DFT results

Crystal	System	Functional	Remark	Result
Si(100)-(2×1) with one Cl on each dimer atom and adsorbed HfCl4	coverage 0.85 per nm², intact	RPBE-D3//r2SCAN+rVV10	not checked against measurements	adsorption energy (negative if bound) -0.29 eV
adsorbed Br atom on the bare (110) surface of NiAl	coverage 1.08 per nm²	r2SCAN+rVV10	-	E_def(surface) 0.13 eV; interaction energy between the deformed adsorbate and the deformed surface -3.22 eV; ΔE_c,nl on adsorption (nonlocal dispersion term) -0.19 eV; adsorption ΔZPE 0.02 eV; largest harmonic wavenumber of the adsorbed species 112 cm^-1